DFT results

FeMn in Pm-3m / DFT-LDA / net magnetization: 1.52 Bohr magnetons per atom
CrTe4V in P2/m / vdW-DF-cx / net magnetization: 0.61 Bohr magnetons per atom
AgTe2Y in P-421m, uniaxially strained by -1% along [110] / GGA-PBEsol (remark: doubtful) / static dielectric constant ε0: 18.8
HLiO6P2 in R32 / SevenNet-0 (machine-learned potential) (remark: doubtful: it includes the strain energy of another functional's geometry) / enthalpy of formation: -1.36 eV atom⁻¹
ordered In0.5Ga0.25Al0.25Sb in Pmm2, uniaxially strained by -1% along [010] / DFT-LDA (remark: doubtful: the gap is so narrow that the bands may be crossed or inverted) / theoretical electronic band gap: 0.09 eV
Pb2Se2SnTe in I4mm / GGA-PBEsol / enthalpy of formation: -0.42 eV atom⁻¹
ZnTiO3 in R-3c / GGA-PBEsol (remark: doubtful) / electron effective mass: 1.06 mₑ
lanthanum tritelluride (LaTe3), freestanding sheet, biaxially strained in plane by -0.5% / PET-MAD-S 1.6 (machine-learned potential) / elastic strain energy: 0.652 meV per atom / avg. in-plane σ2D (tension > 0): -0.863 N/m
ordered SnGe0.5Si1.5N4 in Pm, uniaxially strained by +1.2% along [001] / r²SCAN / electron effective mass: 0.34 mₑ
CrO6Se in P4mm / GGA-PBEsol / atomic volume: 13.6 Å3/atom
TiGeO4 in F-43m, at 6 GPa / BLYP (remark: without LO-TO splitting) / top zone-centre optical mode: 1072 cm-1
NiPd2PtSi4 in Pm / GGA-PBE / unit-cell edge length a: 5.519 Å / unit cell dimension b: 3.503 Å / unit-cell edge length c: 5.985 Å / ρ_calc: 8.309 g/cm3 / mean NN distance: 2.395 Å / conventional-cell β: 90.27 degrees